Computed values

a free-standing (101) slab of polar orthorhombic (Pca21) ZrO2 with 8 cation layers (polar axis c, 1×2 cell, with 1 × (O²⁻ added on the positive face and O²⁻ taken off on the negative face) per 74 Å² cell) was studied in one-shot HSE06 on r²SCAN+rVV10 orbitals and geometries (remark: not checked against measurements; the bare film is only metastable), where its energy of the modified slab minus that of the bare slab, per pair of charges added to the faces equals -1.482 eV and its IE shift vs. bare film (from bulk Ev, avg. of both faces) equals -0.23 eV.